| formula | case | method | remark | result |
|---|---|---|---|---|
| fluorinated β-Ga2O3(010), θ(F) = 11.6 nm⁻² | reaction GaH* + 2 F* → Ga vacancy + GaHF2(g) at a top Ga atom (originally bonded to 3 F and 2 O), 1.37 nm² cell | RPBE//r²SCAN+rVV10 | not checked against measurements; a state may be metastable; the surface is metastable, as it has a lower form | E_des(etch product) 2.27 eV |
| neutral complex [Zr(O2)(OH)2(H2O)2] in water | roughly trigonal prismatic, singlet, ligand bound by 2 O; ligand, in any protonation state: peroxide | B3LYP-D4/C-PCM with no outer waters | - | Zr–O(ligand) distance 2.032 Å; Zr–O_OH distance 2.012 Å; Zr–OH2 bond length 2.315 Å |
| OH neutral loss (YI2(OH)⁻ → YI2⁻, gas phase) | - | ωB97M-V//ωB97X-D3(BJ) | not checked against measurements | dissociation energy at 0 K 5.06 eV |
| H interstitial near the amorphous Al2O3/amorphous In3GaZn2O8 interface | 0.2 Å into the amorphous Al2O3 from interface 2, bonded to 1 O at charge +1, bonded to 1 Ga at charge -1 | HISS | one site in one model; one charge is only metastable; the same calculation in HSE06 missed its lab check | +1/-1 trap level above the valence band edge of amorphous In3GaZn2O8 3.91 eV |
| gas-phase reaction In(thd)3 → In(thd)2 + thd | thd: 2,2,6,6-tetramethyl-3,5-heptanedionato | PBE0-D3(BJ) | not checked against measurements | bond dissociation enthalpy at 298 K 376.9 kJ/mol; entropy of reaction, ΔS_rxn (T = 298 K, P = 1 bar) 258 J/(mol K) |
| one added water molecule (whole or as two hydroxyls) in amorphous In-Ga oxide (In:Ga = 2:1) | at a site beside a void where it rests at charge 0 as two hydroxyls, with O bonded to Ga at 1.91 Å, In at 2.25 Å, and O bonded to In at 2.09 Å, In at 2.13 Å, Fermi level at the conduction band minimum, against water vapour | DD-PBE0 | a learned potential made the glass; not checked against measurements, and a related check on crystals missed; without dispersion; one site in one model | E^f (q = 0) -0.99 eV |
| Ta(110) with a terrace Br density of 3.3 per nm² | etch step *TaBr3 + *Br → TaBr4(g) (the Ta is an adatom, and takes Br from the terrace), 1.23 nm² cell | rev-vdW-DF2//r²SCAN+rVV10 | not checked against measurements; a lower path may exist; a structure isn't fully relaxed; its electronic state is in doubt; the saddle may be that of another motion | activation energy E_a 0.64 eV; reverse activation energy from the adsorbed products 0.11 eV |
| cyclic CH2CH2CH2CHCH adsorbed on the Si-terminated TiSi(210) surface (lattice parameters b < c < a) | - | optB88-vdW//rev-vdW-DF2 | the same calculation in rev-vdW-DF2 missed its lab check | binding energy to the surface (negative if bound) -0.91 eV; formation energy (reference species: CH4(g), H2(g)) 3.90 eV |